First-principles data

GGA-PBEsol run on indium-doped ZrO₂ in the polar Pca2_1 phase, In on 6.25% of cation sites with compensating V_O on 1.56% of O sites, (111) epitaxial film, biaxial strain of +2%, alloy modelled by one Zr₃₀In₂O₆₃ SQS, spatially uniform switching via a tetragonal structure (remark: not checked against measurements) finished: energy of the reversed state relative to the start, with the dopants left in place = -3.9 meV per formula unit, spontaneous polarization (half the charge switched along c) = 45.0 μC/cm²
r2SCAN meta-GGA run on wz-BeO with a cation-site Mg concentration of 4.17%, zero stress, single Be₄₆Mg₂O₄₈ SQS, homogeneous polarization switching via the nonpolar h-BN-like phase (remark: not checked against measurements) finished: energy of the reversed state relative to the start, with the dopants left in place = 0.0 meV per formula unit
DFT-LDA run on polar orthorhombic (Pca21) Hf0.5Zr0.5O2 with Zn on 6.25% of the cation sites and W on 6.25% of the cation sites, stress-free, one quasi-random Hf14Zr14Zn2W2O64 cell, uniform polarization reversal with the polar and spacer layers swapping roles (remark: not checked against measurements) finished: energy of the reversed state relative to the start, with the dopants left in place = 6.9 meV per formula unit, spontaneous polarization (half the charge switched along c) = 55.9 μC/cm²